LDA run on K2MnFeC6N6 (space group Fm-3m) finished: max. atomic spin moment m_s = 4.720 Bohr magnetons
r²SCAN run on Cr2P2O7 (space group C2/m) finished: max. atomic spin moment m_s = 3.740 Bohr magnetons
rVV10 run on Pt₂Re₂Se₅Te₃ (space group P3m1, No. 156) (remark: doubtful) finished: max. atomic spin moment m_s = 1.206 Bohr magnetons
PBE+U run on Li₂Mn₂O₆Sn (space group Cmce, No. 64) finished: max. atomic spin moment m_s = 3.840 Bohr magnetons
r²SCAN run on F₆GeK₂Mn (space group R3̄, No. 148), (0001) plane strained biaxially by +2% finished: max. atomic spin moment m_s = 4.589 Bohr magnetons, strain energy = 3.307 meV per atom, average in-plane normal stress (+ tensile, − compressive) = 1.961 GPa
PBEsol+SOC run on Ti3FeO6 (space group Cmc21) finished: max. atomic spin moment m_s = 2.883 Bohr magnetons, maximum absolute local orbital moment = 0.067 Bohr magnetons
HSE06 run on CrHfMnO₆ (space group P312, No. 149) finished: max. atomic spin moment m_s = 2.926 Bohr magnetons
HSE06 run on CaO₆Pb₂Ru (space group R3̄, No. 148), ordered, space group R3̄, 57% unlike pairs finished: max. atomic spin moment m_s = 1.544 Bohr magnetons